First-principles data

According to HSE06, monoclinic Cu₂HgSnTe₃Se (#8) has a calculated direct band gap of 0.31 eV and a bandgap calculated with spin–orbit coupling (SOC) of 0.11 eV.
According to HSE06, orthorhombic holmium orthoaluminate (remark: 4f levels left out) has a calculated direct band gap of 7.66 eV and a bandgap calculated with spin–orbit coupling (SOC) of 7.57 eV.
According to r2SCAN, Sr3(AsO4)2 (R-3m) has a calculated direct band gap of 5.10 eV.
According to HSE06, tetragonal CuMg₂GaS₄ (#121) has a calculated direct band gap of 2.96 eV and a bandgap calculated with spin–orbit coupling (SOC) of 2.95 eV.